| formula | space group | system | functional | remark | ¹⁷⁷Hf principal hyperfine coupling constant (smallest in magnitude) [MHz] | intermediate-magnitude principal value of the ¹⁷⁷Hf hyperfine tensor [MHz] | largest-magnitude principal value of the ¹⁷⁷Hf hyperfine tensor [MHz] |
|---|---|---|---|---|---|---|---|
| monoclinic HfO2 | P21/c | In on Hf's site next to Ta on Hf's site, charge +1, spin 1/2, about C1 symmetry, nucleus: Hf with 7 O at 2.03 to 2.20 Å, 2.14 Å from the atom with the most spin | HSE06 | the isotropic part lacks core polarization | -17.4 | -18.6 | -20.3 |